DFT results

| Compound | Symmetry | System | Theory | Remark | Calculated band gap [eV] |
|---|---|---|---|---|---|
| Nb2S | C2/m | - | GGA-PBEsol | - | 0.00 |
| Ba4TeI4 | C2/m | - | BLYP | - | 0.00 |
| AlPtCoTi | I-4m2 | - | PBEsol+DMFT | - | 0.00 |
| scheelite-type erbium orthovanadate(001) surface | - | 8.3 Å film | HSE | doubtful | 4.23 |
| Al4N2PAs | P3m1 | - | GGA-PBEsol | - | 0.00 |
| Zn2MgRb2Se4(010) surface | C2/m | 6.0 Å film | HSE | - | 1.53 |
| Rb2P2MnS6 | P21/c | (010) surface, 6.1 Å film | r²SCAN | - | 2.04 |
| NiPtGe2(010) surface | P21/m | 3.6 Å film | GGA-PBEsol | - | 0.00 |
| FrCdP | P4/nmm | (100) surface, 6.7 Å film | HSE | - | 0.88 |
| Ag4Au3Mg2(001) surface | C2/m | 8.1 Å film | LDA | - | 0.00 |
| Mg3Ba(110) surface | Fm-3m | 5.5 Å film | r2SCAN+SOC | - | 0.00 |
| Ni3Co | R-3m | - | PBEsol+DMFT | - | 0.00 |